Simulation summary

La2Pd5Si2 (space group P4/mmm) by DFT-r2SCAN -> reflectance (450 nm) 44 %, reflectance (550 nm) 56 %, reflectance (633 nm) 60 %, reflectance (650 nm) 60 %
Ca3Ir4Sn4 (space group I-43m) by DFT-r2SCAN -> reflectance (450 nm) 38 %, reflectance (550 nm) 44 %, reflectance (633 nm) 39 %, reflectance (650 nm) 40 %
Co5Ni4 (space group I4/mmm) by DFT-r2SCAN -> reflectance (450 nm) 63 %, reflectance (550 nm) 62 %, reflectance (633 nm) 65 %, reflectance (650 nm) 66 %
ZnIn2Ga (space group R3m) by DFT-r2SCAN -> reflectance (450 nm) 85 %, reflectance (550 nm) 83 %, reflectance (633 nm) 80 %, reflectance (650 nm) 81 %
ScNi3CuB (space group P6/mmm) by DFT-r2SCAN -> reflectance (450 nm) 49 %, reflectance (550 nm) 56 %, reflectance (633 nm) 66 %, reflectance (650 nm) 67 %
Nb6NiRu (space group Pm-3) by DFT-r2SCAN -> reflectance (450 nm) 65 %, reflectance (550 nm) 66 %, reflectance (633 nm) 68 %, reflectance (650 nm) 68 %
Rh2Zn3 (space group P4/m) by DFT-r2SCAN -> reflectance (450 nm) 50 %, reflectance (550 nm) 55 %, reflectance (633 nm) 58 %, reflectance (650 nm) 58 %
TaV8W3 (space group P3m1) by DFT-r2SCAN -> reflectance (450 nm) 63 %, reflectance (550 nm) 60 %, reflectance (633 nm) 60 %, reflectance (650 nm) 60 %
RhCu (space group Pmmn) by DFT-r2SCAN -> reflectance (450 nm) 67 %, reflectance (550 nm) 68 %, reflectance (633 nm) 71 %, reflectance (650 nm) 71 %
TiTaW6 (space group P4/mmm) by DFT-r2SCAN -> reflectance (450 nm) 51 %, reflectance (550 nm) 54 %, reflectance (633 nm) 57 %, reflectance (650 nm) 58 %
LaPtTe (space group C2/m) by r²SCAN+rVV10 -> reflectance (450 nm) 42 %, reflectance (550 nm) 43 %, reflectance (633 nm) 42 %, reflectance (650 nm) 43 %
GaNbS2 (space group P-6m2) by DFT-r2SCAN -> reflectance (450 nm) 42 %, reflectance (550 nm) 41 %, reflectance (633 nm) 30 %, reflectance (650 nm) 31 %
Ti6BN3 (space group P21/m) by DFT-r2SCAN -> reflectance (450 nm) 48 %, reflectance (550 nm) 48 %, reflectance (633 nm) 50 %, reflectance (650 nm) 50 %
ZrCuAs2 (space group P4/nmm) by DFT-r2SCAN -> reflectance (450 nm) 47 %, reflectance (550 nm) 54 %, reflectance (633 nm) 58 %, reflectance (650 nm) 58 %
MgNbRu2 (space group Fm-3m) by DFT-r2SCAN -> reflectance (450 nm) 56 %, reflectance (550 nm) 55 %, reflectance (633 nm) 55 %, reflectance (650 nm) 55 %
SrMg4Sn2 (space group P42/mnm) by DFT-r2SCAN -> reflectance (450 nm) 60 %, reflectance (550 nm) 61 %, reflectance (633 nm) 55 %, reflectance (650 nm) 55 %
ZrTi5Co4 (space group P4/mmm) by DFT-r2SCAN -> reflectance (450 nm) 54 %, reflectance (550 nm) 51 %, reflectance (633 nm) 50 %, reflectance (650 nm) 51 %
Pd3Be (space group Cmcm) by DFT-r2SCAN -> reflectance (450 nm) 58 %, reflectance (550 nm) 62 %, reflectance (633 nm) 63 %, reflectance (650 nm) 63 %
ScPtCuAl (space group F-43m) by DFT-r2SCAN -> reflectance (450 nm) 35 %, reflectance (550 nm) 47 %, reflectance (633 nm) 65 %, reflectance (650 nm) 66 %
La4SbNSe2 (space group Cmcm) by r²SCAN+rVV10 -> reflectance (450 nm) 31 %, reflectance (550 nm) 27 %, reflectance (633 nm) 26 %, reflectance (650 nm) 26 %
Pd3AgHg2 (space group Cmmm) by DFT-r2SCAN -> reflectance (450 nm) 52 %, reflectance (550 nm) 54 %, reflectance (633 nm) 58 %, reflectance (650 nm) 59 %
Sc2Pd3Zn2 (space group C2/m) by DFT-r2SCAN -> reflectance (450 nm) 38 %, reflectance (550 nm) 47 %, reflectance (633 nm) 58 %, reflectance (650 nm) 59 %
NdNi4Si (space group Cmmm) by DFT-r2SCAN -> reflectance (450 nm) 53 %, reflectance (550 nm) 60 %, reflectance (633 nm) 63 %, reflectance (650 nm) 64 %
ScNi9Zn2 (space group P4/mmm) by DFT-r2SCAN -> reflectance (450 nm) 55 %, reflectance (550 nm) 65 %, reflectance (633 nm) 69 %, reflectance (650 nm) 70 %